- SiBr₃ + SiH₃Br abstraction channel of the gas-phase SiBr₄ + SiH₃ reaction: ωB97M-V//ωB97X-D3(BJ) reaction enthalpy at 298 K -17.5 kJ/mol, Gibbs energy of reaction at 100 °C and 1 bar -26.7 kJ/mol, Gibbs energy of reaction at 200 °C and 1 bar -29.3 kJ/mol, Gibbs energy of reaction at 300 °C and 1 bar -31.9 kJ/mol, Gibbs energy of reaction at 400 °C and 1 bar -34.5 kJ/mol
- gas-phase reaction Y(iPr)3 → YH(iPr)2 + propene: CCSD(T)//PBE0-D3(BJ) (remark: not checked against measurements) reaction enthalpy at 298 K 96.3 kJ/mol
- the gas-phase reaction CH3CH2SH + Si(OH)(OSiH3)3 → H2O + Si(OSiH3)3(SCH2CH3), second reactant: a molecular model of a lone silanol; surface modeled: silica: r²SCAN-D4//ωB97X-D3(BJ) (remark: not checked against measurements) reaction enthalpy at 298 K 52.8 kJ/mol
- gas-phase reaction Pt(CH3)2(cod) → Pt(CH3)(cod) + CH3, cod: 1,5-cyclooctadiene: rev-vdW-DF2//PBE0-D3(BJ) (remark: not checked against measurements) reaction enthalpy at 298 K 295.5 kJ/mol
- gas-phase reaction MoOF → MoO + F: RPBE//PBE0-D3(BJ) reaction enthalpy at 298 K 579.4 kJ/mol
- gas-phase reaction SiI3N(CH3)2 → SiIN(CH3)2 + I2: RPBE//PBE0-D3(BJ) (remark: not checked against measurements) reaction enthalpy at 298 K 207.1 kJ/mol
- gas-phase reaction Sb(NEtMe)3 → SbH(NEtMe)2 + MeN=CHMe: ωB97M(2)//PBE0-D3(BJ) (remark: not checked against measurements) reaction enthalpy at 298 K 91.1 kJ/mol
- gas-phase reaction SnH3(NiPr2) → SnH4 + iPrN=CMe2: r²SCAN-D4//PBE0-D3(BJ) (remark: not checked against measurements) reaction enthalpy at 298 K 45.2 kJ/mol
- the gas-phase reaction InH2(SH) → InH + H2S: ωB97M-V//PBE0-D3(BJ) (remark: not checked against measurements) reaction enthalpy at 298 K 99.2 kJ/mol, Gibbs energy of reaction at 298 K and 1 bar 63 kJ/mol, Gibbs energy of reaction at 500 K and 1 bar 38 kJ/mol, Gibbs energy of reaction at 700 K and 1 bar 15 kJ/mol
- abstraction Al(CH₃)₂Cl(g) + Cl(g) → Al(CH₂)(CH₃)Cl(g) + HCl(g): CCSD(T)//ωB97X-D3(BJ) reaction enthalpy at 298 K -16.6 kJ/mol
- metathesis reaction InF₃ + AlI₃ → InF₂I + AlFI₂ in the gas phase: PBE0-D3(BJ)//ωB97X-D3(BJ) (remark: not checked against measurements) reaction enthalpy at 298 K -124.6 kJ/mol
- metathesis reaction ZnCl₂ + SiH₂Cl₂ → ZnHCl + SiHCl₃ in the gas phase: CCSD(T)//ωB97X-D3(BJ) (remark: not checked against measurements) reaction enthalpy at 298 K 24.3 kJ/mol